Computed values

Formula	Space group	Functional	Result
Cu3P4S3I3	Pnma	r2SCAN + spin-orbit coupling	hole-band spin splitting 0.00 meV; valence-band spin-splitting coefficient α 0.00 eV Å; conduction-band spin splitting 0.00 meV; k-linear conduction-band spin-splitting coefficient 0.00 eV Å
C14H28N2O8	P-1	r2SCAN + spin-orbit coupling	hole-band spin splitting 0.00 meV; valence-band spin-splitting coefficient α 0.00 eV Å; conduction-band spin splitting 0.00 meV; k-linear conduction-band spin-splitting coefficient 0.00 eV Å
HfZr2Ni4Sb4	I-42m	r2SCAN + spin-orbit coupling	hole-band spin splitting 5 meV; valence-band spin-splitting coefficient α 0.16 eV Å; conduction-band spin splitting 4 meV; k-linear conduction-band spin-splitting coefficient 0.09 eV Å
CsScGeSe3	P21/m	r2SCAN + spin-orbit coupling	hole-band spin splitting 0.00 meV; valence-band spin-splitting coefficient α 0.00 eV Å; conduction-band spin splitting 0.00 meV; k-linear conduction-band spin-splitting coefficient 0.00 eV Å
K3Sn2Br7	I4/mmm	r2SCAN + spin-orbit coupling	hole-band spin splitting 0.00 meV; valence-band spin-splitting coefficient α 0.00 eV Å; conduction-band spin splitting 0.00 meV; k-linear conduction-band spin-splitting coefficient 0.00 eV Å
K6NbAs3O	P213	r2SCAN + spin-orbit coupling	hole-band spin splitting 10 meV; valence-band spin-splitting coefficient α 0.11 eV Å; conduction-band spin splitting 0.00 meV
Rb5Nb3OF18	I4cm	r2SCAN + spin-orbit coupling	hole-band spin splitting 0.00 meV; conduction-band spin splitting 0.00 meV
MgSe	P42/mnm	r2SCAN + spin-orbit coupling	hole-band spin splitting 0.00 meV; valence-band spin-splitting coefficient α 0.00 eV Å; conduction-band spin splitting 0.00 meV; k-linear conduction-band spin-splitting coefficient 0.00 eV Å